Compound & System & Functional & Remark & Electron-impact total ionization cross section (TICS) at 12 eV [Å²] & Electron-impact total ionization cross section (TICS) at 15 eV [Å²] & Electron-impact total ionization cross section (TICS) at 20 eV [Å²] & Electron-impact total ionization cross section (TICS) at 30 eV [Å²] & Electron-impact total ionization cross section (TICS) at 50 eV [Å²] & Electron-impact total ionization cross section (TICS) at 70 eV [Å²] \\
\hline
gaseous BH2(NHMe) & name: (methylamino)borane & binary-encounter-Bethe (BEB) theory on G0W0 levels//ωB97X-D3(BJ) & not checked against measurements & 0.156 & 0.884 & 2.70 & 5.43 & 7.64 & 8.10 \\
gaseous WOCl4(NHMe2) & name: tetrachloro(dimethylamine)oxotungsten & binary-encounter-Bethe (BEB) theory on G0W0 levels//ωB97X-D3(BJ) & not checked against measurements & 0.491 & 3.51 & 10.2 & 19.3 & 26.7 & 28.2 \\